Within HSE06 on r2SCAN+rVV10 geometries, 2H-MoTe2 (P63/mmc) with Ta on 4.17% of the Mo sites (5.4×10²⁰ cm⁻³) (bulk layered crystal, periodic array of neutral dopants, at the undoped r2SCAN+rVV10 lattice, no spin-orbit coupling) (remark: this method missed its lab check) is found to have a c-axis optical effective mass of the pure host with the Fermi level rigidly shifted to give the same hole density of 2.13 m0 and a hole optical effective mass perpendicular to c from the rigid bands of the pristine host at equal carrier density of 0.909 m0. a near-interface Si dangling bond backed by three Si, HfO2 on Si(001) (0.6 Å into the Si from interface 1, the upper (001) face of Si against HfO2, total charge 0, reaction: Si• + H2 → Si-H + H) was studied in HISS (remark: one path at one site in one model; the same calculation in HSE06 missed its lab check), where its reaction energy referenced to isolated reactants, with the products fully separated equals 1.16 eV.